{"compound": "quartz (SiO2)", "space_group": "P3221", "system": "C replacing O paired with an interstitial Cu atom, net spin moment: 2 μB for charge +1, 1 μB for charge 0", "method": "HSE06", "remark": "the spin is unsure", "transition level above valence band (+1/0) [eV]": 3.15, "transition level below conduction band (+1/0) [eV]": 4.68}
{"compound": "cubic MgZn3Se4", "space_group": "P-43m", "system": "interstitial F atom, ordered phase of the alloy", "method": "DD-RSH-CAM", "remark": "a lower state may be missing; this method missed its lab check", "transition level above valence band (+1/-1) [eV]": 0.90, "transition level below conduction band (+1/-1) [eV]": 2.47}
{"compound": "monoclinic HfO2", "space_group": "P21/c", "system": "S replacing O paired with Sc replacing Hf, most stable configuration of each charge state", "method": "HSE06", "remark": "not checked against measurements", "transition level above valence band (+1/-1) [eV]": 2.37, "pressure coefficient of the transition level's height above the valence band (+1/-1) [meV/GPa]": 0, "pressure coefficient of the transition level's depth below the conduction band (+1/-1) [meV/GPa]": 1}
{"compound": "alpha-Al2O3", "space_group": "R-3c", "system": "Mg replacing Al paired with Mg replacing Al, most stable configuration of each charge state", "method": "HSE06", "remark": "the spin is unsure; not checked against measurements", "transition level above valence band (+1/0) [eV]": 0.19, "pressure coefficient of the transition level's height above the valence band (+1/0) [meV/GPa]": -9, "pressure coefficient of the transition level's depth below the conduction band (+1/0) [meV/GPa]": 60}